Calculated properties

Compound & Symmetry & Method & Result \\
\hline
Ba2PdGe3 & Fmmm & r2SCAN & Fermi-level density of states 0.54 per eV per atom \\
Au$_{3}$SbSn & P2$_{1}$/m & r2SCAN+rVV10 & ΔE$_{f}$ 0.01 eV/atom \\
CsO$_{4}$SeTl & I$\bar{4}$ & r2SCAN+rVV10 & 4p orbital population per Se atom (occupied states) 1.4; DOS-weighted average of E − E$_{VBM}$ over occupied Se 4p states -5.26 eV; 2p orbital population per O atom (occupied states) 4.9; DOS-weighted average of E − E$_{VBM}$ over occupied O 2p states -2.25 eV \\
Hf$_{2}$N$_{2}$O & P1 & r2SCAN & hole mass along an axis tilted 12° from [110] 1.1 m0; hole mass along an axis tilted 20° from [011] 2.1 m0; hole mass along an axis tilted 21° from [101] 4.1 m0 \\